First-principles data

## CuZn in Pm-3m, in shear on (112) along [-1-11], other stresses relaxed
r²SCAN results
shortest Cu–Cu bond length at peak stress among bonds present in the unstrained crystal: 2.86 angstrom
max. Cu-Cu interatomic distance at max. stress (zero-strain neighbor list): 3.03 angstrom
shortest Zn–Zn bond length at peak stress among bonds present in the unstrained crystal: 2.86 angstrom
max. Zn-Zn interatomic distance at max. stress (zero-strain neighbor list): 3.03 angstrom
d_min(Cu–Zn) at peak stress (neighbor pairs of the unstrained lattice): 2.53 angstrom
longest Cu-Zn distance at maximum stress among pairs that are neighbours in the undeformed lattice: 2.53 angstrom